formula  case  functional  e²qQ/h for ⁶⁹Ga [MHz]  electric field gradient asymmetry parameter  site spin magnetisation (Voronoi-cell integration) [electrons]  Ns↑ − Ns↓ in the atom's PAW sphere [electrons]  p-orbital spin population in the atom's PAW sphere [electrons]  d-projected spin magnetization within the atom's PAW sphere [electrons]
wurtzite GaN  In-Li pair (In(Ga)–Li(Ga)), charge -1, spin 1/2, about Cs symmetry, nucleus: Ga with 4 N at 1.93 to 1.97 Å, 1.94 Å from the atom with the most spin  HSE06 hybrid DFT  15.7  0.37  -0.007  -0.005  -0.011  0.007